crystal & space group & case & functional & result \\
\hline
intermetallic Cd$_3$Y$_3$Au$_2$Ag & No. 189 & - & HSE06 & theoretical bandgap 0.0 eV \\
intermetallic CoAgCu$_6$ & No. 123 & neutral Co-on-Ag antisite defect (Co$_\text{Ag}$), 32-site supercell & PBEsol+DMFT & largest lasting magnetic moment of any d shell in the paramagnetic regime 1.442 μ_B; instantaneous d-shell moment (maximum over sites) 1.759 μ_B \\